transition-state theory on r²SCAN+rVV10 gives trimethylindium adsorbed on a full inhibitor layer of butanethiol (bound by BuSH + OH* → C4H9S* + H2O; 3.3 per nm²), less one molecule per cell, on amorphous HfO$_2$ film surface with an areal OH density of 6.7/nm² (1.19 nm² surface unit cell) (remark: not checked against measurements; one patch of a glass that a learned potential made; with estimated vibrations) an activation energy of non-dissociative desorption at 250 °C (Arrhenius) of 1.04 eV, a log10(A$_{des}$ / s⁻¹) for molecular desorption at 250 °C of 18.9, a base-10 logarithm of the rate constant for desorption of the intact molecule in s⁻¹ at 150 °C of 6.5, a base-10 logarithm of the rate constant for desorption of the intact molecule in s⁻¹ at 250 °C of 8.8 and a base-10 logarithm of the rate constant for desorption of the intact molecule in s⁻¹ at 350 °C of 10.4.